compound	space group	system	method	remark	result	observed
α-GeTe	R3m	(11-20) surface, 10.4 Å film	HSEsol	-	electron affinity 4.20 eV	GeTe (R3m): electron affinity 4.2 eV (2e+20 carriers per cm³, from Al-Al2O3-GeTe junction, tunnelling)
Pt3TeSe5	P3m1	Cl substituting for Se (site 4 of 5), 20% Cl	DFT (LDA)	-	density of states within about 0.4 eV of the Fermi level 0.452 states/eV per atom	-
In<sub>4</sub>Ba	I4/mmm, tetragonal	neutral In self-interstitial, Ba-rich case, periodic cell with 25 atoms	SevenNet-l3i5 (machine-learned potential)	-	formation energy 1.43 eV	-
(0001)-oriented C40 TaSi<sub>2</sub> surface	P6<sub>2</sub>22, hexagonal	4.4 Å slab	DFT (PBE)	-	work function 4.35 eV	TaSi2 (P6222): work function 4.71 eV (298 K)
Al3InB2N6	P1	-	DFT (PBEsol)	-	density 4.465 g/cm³; mean distance to the nearest neighbour 1.712 Å; lattice constant a 4.761 Å; lattice constant b 5.201 Å; lattice constant c 5.216 Å; mean distance from In to its 4 nearest neighbours 2.136 Å	-
CrTiCl<sub>6</sub>	C2, monoclinic	-	DFT (LDA)	-	net magnetic moment 0.50 μB per atom	-
InAlO3	R3c	(11-20) surface, 7.7 Å film	vdW-DF-cx	-	calculated smallest direct gap 1.784 eV	-
(001)-oriented MoO<sub>2</sub> surface	Fd-3m, cubic	8.1 Å slab	LDA+U	doubtful: it includes the strain energy of another functional's geometry	surface energy 0.05 J/m²	-
(001)-oriented C49 ZrSi<sub>2</sub> surface	-	7.4 Å slab	DFT (PBE)	-	work function 4.29 eV	ZrSi2 (Cmcm): work function 3.8 eV (298 K)
MnCoF4	Cmmm	-	DFT (PBEsol)	not the ground state	volume 12.2 Å³ per atom	-
(100)-oriented MoWSi<sub>4</sub> surface	Cmmm, orthorhombic	11.2 Å slab	DFT (LDA)	-	mean distance to the nearest neighbour 2.524 Å; distance between the film's outermost nuclei 9.028 Å; shortest distance between two atoms 2.484 Å	-
TiSiO4	Imm2	(110) surface, 4.9 Å film	hybrid DFT (HSE06)	-	electron affinity 5.32 eV	-
(010)-oriented monoclinic ZrLi<sub>2</sub>O<sub>3</sub> surface	-	4.5 Å slab	HSE06@PBE	-	ionization potential 5.86 eV	-
NbTa	-	film with its surfaces parallel to the (010) planes, around 14 Å thick, {110} surface in the parent cubic setting	LDA (VWN)	-	density of states within about 0.2 eV of the Fermi level 1.300 states/eV per atom	-
MoSi4C5	P3m1	neutral Mo vacancy, 40-atom cell	LAK	doubtful: the average over energy may be far from the value at the Fermi level itself, and can even change the other way	density of states within about 0.4 eV of the Fermi level 0.156 states/eV per atom	-
alpha-KHF<sub>2</sub>	-	-	PBE+D3	-	calculated widest gap near the Fermi level 7.268 eV; calculated gap between filled and empty levels 7.268 eV	-
zinc-blende GaSb	F-43m	(110) surface, 13.2 Å film	PBE+rVV10L	-	calculated band gap 0.36 eV	bulk GaSb (F-43m): band gap 0.67 eV (direct)
anti-CdI2-type Ta<sub>2</sub>C	-	neutral Ta vacancy, C-rich case, periodic cell with 27 atoms	DFT (LDA)	doubtful: it includes the strain energy of another functional's geometry	formation energy 4.59 eV	-
AuSbV<sub>2</sub>O<sub>7</sub>	C2, monoclinic	Ti replacing vanadium, 16.7% Ti doping	DFT (PBEsol)	doubtful: the moment doesn't fit the electron count, so bands are partly filled on this k-mesh	net spin moment of the cell 0.769 μB; largest spin moment on one atom 0.073 μB	-
CaF2-type Ga<sub>2</sub>Pt	-	neutral Pt self-interstitial, 24-atom host supercell	DFT (r2SCAN)	-	density of states within about 0.4 eV of the Fermi level 0.362 states/eV per atom	-
(110)-oriented NbGaO<sub>4</sub> surface	C2/m, monoclinic	10.8 Å slab	DFT (PBEsol)	-	calculated smallest direct gap 3.442 eV	-
BiSbTe<sub>3</sub>	Pmc2<sub>1</sub>, orthorhombic	neutral Bi vacancy (site 2 of 2), 40 atoms per supercell, pure elements as reference	r2SCAN+D4	doubtful: it includes the strain energy of another functional's geometry	formation energy 1.80 eV	-
(11-20)-oriented Cs<sub>6</sub>O<sub>2</sub>ICl surface	P-6m2, hexagonal	8.1 Å slab	SCAN	-	calculated smallest direct gap 1.771 eV	-
(001)-oriented rock-salt BaSe surface	-	9.9 Å slab	HSE06+D3(BJ)	-	electron affinity 2.03 eV	BaSe (cubic, Fm-3m): electron affinity 0.95 eV (298 K)